RPBE//rev-vdW-DF2 gives the reaction MoH2(Cp)* → MoH2* + (Cp)* on Mo(321) (remark: this method puts whole depositions too far uphill) a reaction energy with each species adsorbed separately of -0.70 eV.
RPBE//rev-vdW-DF2 gives decomposition of adsorbed CCHCC to adsorbed CHC and adsorbed C2 on the Ru(101̄5) surface (remark: not checked against measurements) a reaction energy with each species adsorbed separately of -0.92 eV.
optB88-vdW//rev-vdW-DF2 predicts that the surface reaction Rh(CH₂CHCH₂)₂(ads) + H(ads) → Rh(CH₂CHCH₂)(ads) + CH₃CHCH₂(ads) on Rh(211) (remark: this method puts whole depositions too far uphill) has a reaction energy with each species adsorbed separately of -0.14 eV.
optB88-vdW//r²SCAN+rVV10 predicts that the reaction [C2H3O2]* + Ru(tmm)(CO)3 → [C2H3O2]Ru(tmm)(CO)2* + CO (Ru(tmm)(CO)3 = tricarbonyl(trimethylenemethane)ruthenium) at a full inhibitor layer of acetic acid (bound by AcOH + OH* → C2H3O2* + H2O; 3.4 per nm²) on amorphous SiO2 with 4.1 OH per nm² (1.45 nm² cell) (remark: not checked against measurements; one patch of a glass that a learned potential made; the slab has a lower form) has a ΔE, separated reactants → adsorbed products of 0.51 eV and a ΔE_rxn (separated reactants → separated products) of 0.74 eV.
RPBE//rev-vdW-DF2 gives the reaction SiH* → H* + Si* on Ni/Si-terminated NiSi(111) (remark: not checked against measurements) a reaction energy with each species adsorbed separately of -0.26 eV.
rev-vdW-DF2//r²SCAN+rVV10 predicts that the etch step CH3Cl(g) → CH3 (on 1 Ti) + Cl (on 1 Ti) (CH3Cl breaking its C-Cl bond) on bare C54-TiSi2(001) (1.57 nm² cell) (remark: not checked against measurements; the surface is metastable, as it has a lower form) has a product energy with respect to the separated reactants of -2.44 eV.
r²SCAN+rVV10 gives the reaction AcOH → C2H4O2* (in which the surface's Si-Si bond parts; AcOH = acetic acid) on H-capped silicon (100)-(2×1) surface, one H on each atom of the dimers (A = 1.18 nm² per cell) (remark: not checked against measurements) a reaction energy with the products still adsorbed and the surface annealed, referenced to the separated reactants of -0.66 eV.
r²SCAN+rVV10//rev-vdW-DF2 predicts that the surface step Rh(CH₂CHCH₂)₃* + H* → Rh(CH₂CHCH₂)₂* + CH₃CHCH₂* on the Al/Rh-terminated (110) face of RhAl (remark: this method puts whole depositions too far uphill) has a reaction energy with each species adsorbed separately of -2.47 eV.